compound & symmetry & system & theory & remark & result \\
\hline
MnTiSb2 & P-3m1 & spins up-up-down & HSE06 & doubtful & relative total energy (ferromagnetic start = 0) 144.9 meV per Mn atom \\
AgPt$_{7}$ & R-3m & at p = 5 GPa & MACE-MPA-0 (machine-learned potential) & - & mean atomic volume 16 Å^3/atom \\
Co$_{3}$Pd & P6$_{3}$/mmc & AFM stacking of FM (0001) layers & v2-sregTM & - & magnetic moment per atom 0.0 Bohr magnetons per atom \\
NiAgPd$_{3}$Al & P-6m2 & - & PET-OMat-S (machine-learned potential) & - & K$_{0}$ 149 GPa \\